First-principles data

## rhombohedral ZnInGaO4 in R3m, #160, hydrogen interstitial (H_i), ordered structure, +1 charge state, defect concentration 1×10²⁰ cm⁻³, electron-phonon scattering neglected
HSE06 (partly with r2SCAN force constants) + T-matrix and Boltzmann transport results
remark: the same calculation in r2SCAN missed its lab check on dopants that give free carriers; the defect's scattering is probably a little low; the real, disordered material conducts heat much less well; rough, as an atom is too loosely held to be harmonic
mean defect scattering rate of 0.5 THz phonons: 0.074 ns⁻¹
mean defect scattering rate of 1 THz phonons: 1.2 ns⁻¹
mean defect scattering rate of 1.5 THz phonons: 8.9 ns⁻¹
mean defect scattering rate of 2 THz phonons: 43 ns⁻¹
mean defect scattering rate of 3 THz phonons: 71 ns⁻¹
mean defect scattering rate of 4 THz phonons: 64 ns⁻¹

## amorphous SiO2 with 4.1 Si-CH3 per nm², reaction HfCl4 → HfCl3* + Cl*, 1.45 nm² cell, gas at 10 Pa
transition-state theory on ωB97M-V//r2SCAN+rVV10 results
remark: r2SCAN+rVV10 missed its lab check on sticking probabilities; an unconfirmed saddle; may include the release of crowding strain; one patch of a glass that a learned potential made; the slab may have a lower form; with estimated vibrations
log10(k/s⁻¹) from the adsorbed state at 250 °C: -6.2